Simulation summary

single He atom inserted into amorphous Ti$_{37}$Al$_{27}$C$_{36}$, in one cell, at the most stable site, with nearby atoms Ti 1.99, C 2.57, C 2.63 Å away / DFT (r2SCAN) (remark: a most stable site has a host atom moved to another place, and a lower one may have been missed; a learned potential made the glass) / lowest of the three local vibrational mode (LVM) frequencies of He in the frozen host: 309 cm^-1 / ν$_{2}$ of He (fixed host, ν$_{1}$ ≤ ν$_{2}$ ≤ ν$_{3}$): 337 cm^-1 / wavenumber of the highest of three localised helium modes in a rigid host: 537 cm^-1